Calculated properties

Formula	Symmetry	System	Method	Remark	Result
an isolated pair of neutral Rh and Cs atoms	-	lowest electronic state found, relative to the separate atoms	scalar-relativistic Hartree-Fock	not checked against measurements	interaction energy ΔE$_{int}$ at 1.4 Å 47.63 eV; interaction energy ΔE$_{int}$ at 1.5 Å 30.93 eV; interaction energy ΔE$_{int}$ at 1.6 Å 20.14 eV; interaction energy ΔE$_{int}$ at 1.8 Å 8.723 eV; interaction energy ΔE$_{int}$ at 2 Å 4.284 eV; interaction energy ΔE$_{int}$ at 2.2 Å 2.309 eV
Zr3Al	Pm-3m	Al vacancy	r2SCAN + dilute-defect thermodynamics	not checked against measurements	effective energy of formation of the defect at low temperature, stoichiometric crystal 2.37 eV
C2H2 adsorbed on Si(100)-(2×1), with one Cl on each dimer atom	-	coverage 0.85 per nm², intact	r2SCAN+rVV10	not checked against measurements; at best metastable, as a reacted form is lower in r2SCAN+rVV10	adsorption energy, defined as E(adsorbate/surface) − E(surface) − E(free adsorbate) -0.15 eV
amorphous InGaZnO$_{4}$ generated with a cooling rate of 3 K/ps	-	O atom (bonded to 1 In, 2 Ga and 1 Zn; 2.80 Å from the defect) at an O vacancy holding two H (charge +2; as one H on metal and a hydroxyl; the missing O was bonded to 1 In, 1 Ga and 2 Zn; nearest metals Ga at 1.9 Å, Zn at 2.1 Å, Zn at 2.5 Å, In at 2.6 Å and Ga at 3.5 Å)	HSE06 on r2SCAN geometries	such values missed their lab check; a learned potential made the glass; includes a lasting rearrangement of the glass	NQCC C_Q for ¹⁷O -3.89 MHz
wurtzite-type GaN containing Si at 12.5% of cation sites and charge-balancing cation vacancies at 4.17% of cation sites	-	zero stress, single Ga$_{40}$Si$_{6}$N$_{48}$ SQS, lowest-energy unconstrained switching path found, 48 f.u. reversed	r2SCAN+rVV10	not checked against measurements	switching barrier E$_{b}$ 100.3 meV per formula unit
an adlayer of atomic Br on Si-terminated HfSi(210) (axes b < c < a)	-	1.07 nm² cell	optB88-vdW//rev-vdW-DF2	not checked against measurements	mean energy of formation per adsorbate from Br$_{2}$(g) at 7.5 per nm² -1.92 eV; mean energy of formation per adsorbate from Br$_{2}$(g) at 8.4 per nm² -1.78 eV; mean energy of formation per adsorbate from Br$_{2}$(g) at 9.4 per nm² -1.61 eV
the extrinsic stacking fault on (1 1 1) with displacement vector 1/6[1 1 -2] on each of two planes in fcc Al	-	-	r2SCAN + Landauer transport	this method missed its lab check	specific resistance 0.131 fΩ m²; average reflection probability R 15.5 %; specific Landauer conductance (per unit area) 1.184 ×10¹⁵ S/m²
HfO$_{2}$ (hafnium oxide)	Pca2$_{1}$	Ru at an interstitial site	r2SCAN with HSE06 band edges	a lower state may be missing; less sure for a partly filled d or f shell; the host's gap may be too narrow	E(3+/2+) - E$_{VBM}$ 1.77 eV; E$_{CBM}$ - E(3+/2+) 4.32 eV; E(2+/0) - E$_{VBM}$ 3.57 eV; E$_{CBM}$ - E(2+/0) 2.51 eV; E(0/2-) - E$_{VBM}$ 4.62 eV; E$_{CBM}$ - E(0/2-) 1.46 eV